Computed values

| Formula | System | Theory | Remark | Segregation energy at the most stable site, relative to a substitutional site in bulk MoSi2 (negative = favorable segregation) [eV] |
|---|---|---|---|---|
| Mg substituting for Si at the (112)[1-10] symmetric tilt grain boundary in C11b MoSi2 | one solute atom per 0.82 nm² | PBEsol | not checked against measurements; the solute relaxes over 1 Å off that site | -0.63 |